Computed values

Formula & Symmetry & System & Method & Result \\
\hline
LaCo4B & P6/mmm & (10-10) surface, ending in CoB over 4 Co & r²SCAN & E_vac − E_F 5.0 eV \\
α-quartz germanium dioxide & - & As diffusing interstitially, q = +3 & r²SCAN & migration energy along [0 1 0] 0.92 eV; upper bound to the energy barrier for migration in three dimensions 0.99 eV \\